Calculated properties

Calculations on a neutral zinc antisite on the antimony site in Sb₂Sc₆Zn [P-62m] (27-atom cell) with r²SCAN yield an average outward breathing displacement of the defect's nearest neighbours of -0.039 Å and a maximum host-atom displacement of 0.090 Å.